1. PtNi5Al6 in P4/mmm, #123, neutral Ni_Pt defect, 48-atom simulation cell, with respect to the elemental phases: DFT-r2SCAN E_form 0.58 eV
2. ZrTiCu2Si4 in P4mm, #99, neutral Si_i defect, 32-atom simulation cell, with respect to the elemental phases: DFT-PBEsol E_form 0.90 eV
3. InSb2Te4, neutral In vacancy in a sheet, 28-atom cell, from the pure elements: MACE-MPA-0 (machine-learned potential) E_form 0.71 eV
4. CaRuFeP2 in I-4m2, neutral Ru-on-P antisite, 25-atom cell, from the pure elements: BLYP (remark: doubtful: it includes the strain energy of another functional's geometry) E_form 3.01 eV